AlB2-type zirconium boride by GGA-PBEsol -> density of states within about 0.2 eV of the Fermi level 0.105 states/eV per atom
(1 0 0)-oriented orthorhombic Ti₃In surface (#59), 11.8 Å film by r²SCAN -> surface energy 1.79 J/m2
CrIr3 (Pm-3m), Ag substituting for Cr, 1 in 8 by r²SCAN -> lattice constant a 3.817 Å, mean distance from the doped site to its 12 nearest neighbours 2.754 Å, change in volume per atom 0.845 %
tetragonal V₂Al (#139), neutral vanadium vacancy, 27-atom cell, Al-rich by vdW-DF-cx (remark: doubtful: it includes the strain energy of another functional's geometry) -> defect formation energy 2.10 eV
triclinic Sn₂Ge₂BSi₇ (#1), close pair by r²SCAN -> shortest distance between the two B atoms 1.885 Å
hexagonal Hf₆GaSb₂ (#189) by optB86b-vdW (remark: doubtful: it includes the strain energy of another functional's geometry) -> energy of formation -0.50 eV/atom
MnCo2Fe3 (P-3m1) by LDA -> volume 10.5 Å³/atom
HP-bismuth sesquioxide (#159), substitutional As impurity at the Bi site (3-fold site), 1 in 16 by GGA-PBEsol -> theoretical widest gap near the Fermi level 1.475 eV, theoretical gap between filled and empty levels 1.475 eV; vs experiment: Bi2O3 (phase not stated): band gap 2.8 eV (n-type)